When AlWMo2 (P2/m) (+1.6% biaxial strain in the (100) plane) is calculated with SCAN, the density of states within about 0.2 eV of the Fermi level is 0.627 states/eV per atom and the mean Fermi velocity is 4.428 10⁵ m/s.

When hexagonal Ca1 Ni5 (P6/mmm) is calculated with LDA, the net magnetic moment is 0.00 μB per atom.

When orthorhombic As2 In3 P1 (Pmm2) (+2% biaxial strain in the (001) plane) is calculated with PBEsol, the lowest optical phonon at the zone centre (negative if imaginary) is 42.29 cm⁻¹.

We ran MEAM (force field) on cubic Co1 Fe7 (Im-3m) (-2% uniaxial strain along [110]) and found that its volume is 11.6 Å³ per atom.

When tetragonal O6 Pb1 Sr2 Ti1 (P4/mmm) is calculated with HSE06, the calculated smallest direct gap is 2.005 eV.

When tetragonal Ag1 Hf2 (I4/mmm) is calculated with r²SCAN, the density of states within about 0.2 eV of the Fermi level is 0.353 states/eV per atom and the mean Fermi velocity is 5.080 10⁵ m/s.

We ran PBE on Ni5Hg4Ga (P4/m) and found that its volume is 15.2 Å³ per atom.

We ran PBE on hexagonal Al5 Nb1 (P6_322) (+1.6% uniaxial strain along [0001], other dimensions held) (remark: doubtful: the average over energy may be far from the value at the Fermi level itself, and can even change the other way) and found that its density of states within about 0.4 eV of the Fermi level is 0.511 states/eV per atom.

When monoclinic Cd3 O8 Sc2 Sn1 (Cm) (+3% uniaxial strain along [001]) is calculated with PBEsol, the volume is 14.0 Å³ per atom.

When Sc6BSnSi (P-6) is calculated with PET-OMat-S (machine-learned potential), the formation energy is -0.46 eV per atom.

When HgMnTe2 (P-4m2) (+1.5% biaxial strain in the (001) plane) is calculated with PBE, the volume is 33.8 Å³ per atom.

When tetragonal As1 Mg1 Na1 (P4/nmm) (-1.5% uniaxial strain along [001]) is calculated with PBE (remark: without LO-TO splitting), the highest zone-center phonon frequency is 304 cm⁻¹.

When trigonal Co1 Pd1 (P-3m1) is calculated with PBE, the net magnetic moment is 1.06 μB per atom. When Co1 Pd1 (Fm-3m) is measured, the saturation moment per atom is 1.16 μB (extrapolated to 0 K and infinite field, magnetic induction).

We ran PBE+D3(BJ) on trigonal Mo1 S3 Se1 W1 (P3m1) (-1% biaxial strain in the (0001) plane) and found that its volume is 17.6 Å³ per atom.

We ran PBEsol on trigonal Cd1 Mg3 Se6 Zn2 (P3m1) (on the lattice of Mg3CdZn2S6) and found that its mean electronic relative permittivity is 5.954 and its long-wavelength refractive index (mean over directions) is 2.440.

We ran PBEsol on Fe (I4/mmm) (+3.38% shear strain between [110] and [001]) and found that its density of states within about 0.4 eV of the Fermi level is 1.341 states/eV per atom and its largest spin moment on one atom is 1.632 μB. Experiment gives unstrained Fe (γ, Fm-3m) an ordered moment of 0.7 μB (for Fe, neutron diffraction).